Calculated properties

Calculations on the reaction Hf(NEtMe)4 → Hf(NEtMe)3* + NEtMe* (dissociative adsorption) on clean (-111) facet of monoclinic HfO<sub>2</sub> (cell cross-section 1.31 nm² parallel to the surface) with r²SCAN+rVV10 (remark: crowded by its periodic images; the saddle covers only a later part of the step) yield a d(Hf–O) at the TS (bond formed) of 1.94 Å, a d(N–Hf) at the TS (bond formed) of 2.17 Å, a d(Hf–N) at the TS (bond cleaved) of 3.11 Å and a lower bound on the imaginary mode frequency at the first-order saddle point of 43 cm^-1. Calculations on the reaction Hf(NMe2)4 → Hf(NMe2)3* + NMe2* (dissociative adsorption) on bare TiO<sub>2</sub>(101) (anatase) (cell cross-section 1.16 nm² parallel to the surface) with r²SCAN+rVV10 (remark: crowded by its periodic images) yield a d(Hf–O) at the TS (bond formed) of 2.03 Å, a d(N–Ti) at the TS (bond formed) of 2.00 Å, a d(Hf–N) at the TS (bond cleaved) of 2.77 Å and a lower bound on the imaginary mode frequency at the first-order saddle point of 50 cm^-1. Calculations on the reaction HfCp(NMe2)3 → Hf(C5H5)(NMe2)2* + NMe2* (opening one of the surface's Si-O bonds; HfCp(NMe2)3 = (cyclopentadienyl)tris(dimethylamido)hafnium) on amorphous SiO<sub>2</sub> with 4.1 × 10¹⁴ F atoms/cm² (cell footprint 1.45 nm²) with r²SCAN+rVV10 (remark: one patch of a glass that a learned potential made; the slab has a lower form) yield a d<sub>TS</sub>(Hf–O) of the bond formed in the reaction of 2.17 Å, a d<sub>TS</sub>(N–Si) of the bond formed in the reaction of 1.78 Å, a d<sub>TS</sub>(Hf–N) of the bond cleaved in the reaction of 2.57 Å, a d<sub>TS</sub>(O–Si) of the bond cleaved in the reaction of 2.24 Å and a minimum possible magnitude of the transition state's imaginary frequency of 67 cm^-1. With r²SCAN+rVV10, we obtain for the reaction Hf(OiPr)4 → Hf(OiPr)3* + OiPr* (Hf(OiPr)4 = tetraisopropoxohafnium) on amorphous Al<sub>2</sub>O<sub>3</sub> with 7.2 OH per 100 Å² of surface (cell footprint 2.22 nm²) (remark: an unconfirmed saddle; one patch of a glass that a learned potential made; other bonds change too; the saddle may be that of another motion; the slab has a lower form) a d<sub>TS</sub>(Hf–O) of the bond formed in the reaction of 2.31 Å, a d<sub>TS</sub>(O–Al) of the bond formed in the reaction of 1.82 Å, a d<sub>TS</sub>(Hf–O) of the bond cleaved in the reaction of 2.45 Å and a minimum possible magnitude of the transition state's imaginary frequency of 40 cm^-1. With r²SCAN+rVV10, we obtain for the reaction Hf(NMe2)4 → Hf(NMe2)3* + NMe2* (with further changes of bonds; Hf(NMe2)4 = tetrakis(dimethylamido)hafnium) on hydroxylated w-ZnO(0001) with 5.6 bridging OH nm⁻² (cell footprint 1.08 nm²) (remark: crowded by its periodic images; the polar slab has an unscreened field; the saddle may be that of another motion) a d<sub>TS</sub>(Hf–O) of the bond formed in the reaction of 2.03 Å, a d<sub>TS</sub>(N–Zn) of the bond formed in the reaction of 1.97 Å, a d<sub>TS</sub>(Hf–N) of the bond cleaved in the reaction of 3.26 Å and a minimum possible magnitude of the transition state's imaginary frequency of 114 cm^-1. Calculations on the reaction HfCp2Me2 → Hf(C5H5)2Me* + Me* (HfCp2Me2 = bis(cyclopentadienyl)dimethylhafnium) on amorphous Ta2O5 with 4.7 OH per nm² (1.27 nm² cell) with r²SCAN+rVV10 (remark: one patch of a glass that a learned potential made; the slab has a lower form) yield a d<sub>TS</sub>(Hf–O) of the bond formed in the reaction of 2.83 Å, a d<sub>TS</sub>(C–Ta) of the bond formed in the reaction of 3.45 Å, a d<sub>TS</sub>(Hf–C) of the bond cleaved in the reaction of 2.29 Å and a minimum possible magnitude of the transition state's imaginary frequency of 34 cm^-1. With r²SCAN+rVV10, we obtain for the reaction Hf(NMe2)4 → Hf(NMe2)3* + NMe2* (Hf(NMe2)4 = tetrakis(dimethylamido)hafnium) on amorphous WO<sub>3</sub> with 4.1 OH/nm² (model of the native oxide on W) (cell footprint 1.46 nm²) (remark: one patch of a glass that a learned potential made) a d<sub>TS</sub>(Hf–O) of the bond formed in the reaction of 2.08 Å, a d<sub>TS</sub>(N–W) of the bond formed in the reaction of 2.04 Å, a d<sub>TS</sub>(Hf–N) of the bond cleaved in the reaction of 2.93 Å and a minimum possible magnitude of the transition state's imaginary frequency of 23 cm^-1.